Crystal & Space group & System & Theory & Result \\
\hline
ReMn$_{5}$Pt$_{2}$ & P4/mmm & +3% biaxial strain in the (001) plane & DFT (PBE) & cell parameter a 3.888 Å; c lattice constant 7.249 Å; calculated density 12.89 g cm⁻³; ⟨d$_{NN}$⟩ 2.648 Å; shortest Pt–X distance (X in the first shell) 2.638 Å; largest Pt–ligand distance in the first coordination shell 2.750 Å \\
ordered Hf$_{0.5}$Zr$_{0.5}$O$_{2}$ & P$\bar{4}$m2 & +0.8% uniaxial strain along [110] & DFT-LDA & computed smallest direct gap 4.263 eV \\